First-principles data

HSEsol gives TlKS2 (I-4m2) a magnetization M of 0.00 Bohr magnetons per atom.
PBE predicts that InBa3S4Cl (I4/mcm) has a magnetization M of 0.00 Bohr magnetons per atom.
r2SCAN+U gives V15Li9O32 (P-1) (remark: the magnetic order is undecided) a magnetization M of 0.21 Bohr magnetons per atom.
PBE predicts that NbTi (Cmmm) has a magnetization M of 0.00 Bohr magnetons per atom.
r2SCAN+rVV10 gives Tc2CoNiO6 (R-3) a magnetization M of 0.10 Bohr magnetons per atom.
r2SCAN predicts that AuCuCs2O2 (Imm2) has a magnetization M of 0.00 Bohr magnetons per atom.
r2SCAN predicts that Os5Ru2B4 (R-3m) has a magnetization M of 0.00 Bohr magnetons per atom.
r2SCAN gives TaCoTe2 (P21/c) a magnetization M of 0.00 Bohr magnetons per atom.
r2SCAN+rVV10 predicts that Ni3MnN (Pmmm) has a magnetization M of 0.00 Bohr magnetons per atom.
r2SCAN gives Ni2SbTe (P-6m2) a magnetization M of 0.00 Bohr magnetons per atom.
r2SCAN+rVV10 predicts that ScOI (scandium oxyiodide) (C2/m) has a magnetization M of 0.00 Bohr magnetons per atom.
HSEsol predicts that rhombohedral indium zinc sulfide (R3m) has a magnetization M of 0.00 Bohr magnetons per atom.